We ran DD-PBE0 on HSE06 geometries on Ga on Mg's site next to a vacancy of Mg in MgO (space group Fm-3m) (charge +1, spin 1, about C2v symmetry, nucleus: Mg with 6 O at 2.06 to 2.14 Å, 2.14 Å from the atom with the most spin, mean of 4 alike) and found that its ²⁵Mg quadrupolar coupling constant C_Q is 2.88 MHz and its Voronoi spin population of the atom is -0.005 electrons. When the (Mg_Al–Y_Al) defect complex in w-aluminum nitride (charge 0, spin 1/2, about Cs symmetry, nucleus: Mg with 4 N at 1.98 to 2.12 Å, part of the defect, 2.12 Å from the atom with the most spin) is calculated with PBEsol on HSE06 geometries, the ²⁵Mg quadrupolar coupling constant C_Q is 13.0 MHz and the Voronoi spin population of the atom is 0.004 electrons. When the (Mg_Hf–Si_Hf) defect complex in o-hafnium oxide (space group No. 29) (charge -1, spin 1/2, about C1 symmetry, nucleus: Mg with 6 O at 2.03 to 2.40 Å, part of the defect, 2.84 Å from the atom with the most spin) is calculated with HSE06 (remark: this charge is never the stable one; the electron may be partly the host's own), the ²⁵Mg quadrupolar coupling constant C_Q is -6.09 MHz, the nuclear quadrupole coupling asymmetry η is 0.82 and the Voronoi spin population of the atom is 0.000 electrons. When the (Ga_Al–Mg_Al) defect complex in θ-alumina (charge +1, spin 1, on the Al site with 4 O at a mean 1.77 Å and the Al site with 6 O at a mean 1.93 Å, about C1 symmetry, nucleus: Mg with 6 O at 1.94 to 2.12 Å, part of the defect, 2.12 Å from the atom with the most spin) is calculated with PBEsol on HSE06 geometries, the ²⁵Mg quadrupolar coupling constant C_Q is -6.96 MHz and the Voronoi spin population of the atom is -0.005 electrons. When the (Mg_Si–P_C) defect complex in 4H-silicon carbide (4H polytype, charge 0, spin 1/2, on the quasi-cubic site of C and the quasi-cubic site of Si, about Cs symmetry, nucleus: Mg with 4 C at 2.03 to 2.53 Å and 1 P at 2.34 Å, part of the defect, 2.13 Å from the atom with the most spin) is calculated with HSE06, the ²⁵Mg quadrupolar coupling constant C_Q is -16.9 MHz, the nuclear quadrupole coupling asymmetry η is 0.53, the Voronoi spin population of the atom is 0.051 electrons, the N_s↑ − N_s↓ in the atom's PAW sphere is -0.001 electrons, the p contribution to the site's PAW-sphere spin magnetisation is 0.016 electrons and the d-projected spin magnetization within the atom's PAW sphere is 0.007 electrons. When the (Mg_Ga–Mg_Ga) defect complex in beta-gallium oxide (space group No. 12) (charge +1, spin 3/2, on the Ga site with 6 O at a mean 2.00 Å and the Ga site with 6 O at a mean 2.00 Å, about C1 symmetry, nucleus: Mg with 6 O at 1.97 to 2.15 Å, part of the defect, 2.15 Å from the atom with the most spin) is calculated with HSE06, the ²⁵Mg quadrupolar coupling constant C_Q is -10.0 MHz, the nuclear quadrupole coupling asymmetry η is 0.78, the Voronoi spin population of the atom is -0.008 electrons, the N_s↑ − N_s↓ in the atom's PAW sphere is -0.002 electrons, the p contribution to the site's PAW-sphere spin magnetisation is -0.002 electrons and the d-projected spin magnetization within the atom's PAW sphere is -0.001 electrons. We ran PBEsol on HSE06 geometries on the (Mg_Hf–Y_Hf) defect complex in HfZrO4 (HZO) (space group No. 7) (polar orthorhombic phase, Hf and Zr in alternate (001) planes, charge 0, spin 1/2, about C1 symmetry, nucleus: Mg with 6 O at 1.98 to 2.32 Å, part of the defect, 3.04 Å from the atom with the most spin) (remark: a lower, rearranged state exists) and found that its ²⁵Mg quadrupolar coupling constant C_Q is 8.93 MHz and its Voronoi spin population of the atom is 0.001 electrons.